Calculated properties

[HSE06 hybrid DFT] triclinic Ir4N5P3 (P1, no. 1) (remark: doubtful: two programs disagree under PBEsol): energy of mixing ΔE_mix (reference states: IrN2 and IrP2, both in space group P21/c) = 65.47 meV/atom
[TPSS] Ir4P5N3 (P1) (remark: doubtful: it includes the strain energy of another functional's geometry): energy of mixing ΔE_mix (reference states: IrN2 and IrP2, both in space group P21/c) = 80.31 meV/atom